Simulation summary

the gas-phase ion-pair formation e⁻ + ZrCl3(NH2) → ZrCl3⁺ + NH2⁻ + e⁻ by ωB97M-V//ωB97X-D3(BJ) (remark: not checked against measurements) → thermochemical threshold energy at 0 K 11.45 eV
m-hafnium(IV) oxide, S_O center, 3-coordinate O site, mean O–Hf bond length 2.08 Å, spin-only moments 0 μB (charge +2) and 1 μB (charge +1) by HISS (remark: it has rearranged away from the named sites; a lower electronic state was found; one charge is never the lowest (negative U); the host also self-traps holes; such values missed their lab check) → vertical emission energy if radiative (hole capture at charge +1) 0.41 eV, vertical photoionization energy (hole release from charge +2) 5.55 eV
amorphous porous organosilicate (SiCOH) with a 2:3 molar ratio of methyl groups to silicon (Si27C18O45H54 structural model), reaction Si-CH3 + HCl → Si-Cl + CH4 of one molecule with one Si-CH3 bond, unreacted host alone, ahead of attack on Si (linked to 3 O, 1 C) with C leaving (linked to 3 H, 1 Si, at 110°/111°/111° to the bond), for one representative linkage of 1.83 Å by r2SCAN+rVV10 (remark: the glass is a bond-switching model) → Bader charge of the attacked Si 3.16 e, Bader charge of the leaving C -0.76 e
breakdown of CH2C already adsorbed on Al-terminated Al3Ti(110) into CH2* and adsorbed C by rev-vdW-DF2 (remark: not checked against measurements) → reaction energy (each species adsorbed separately) 0.65 eV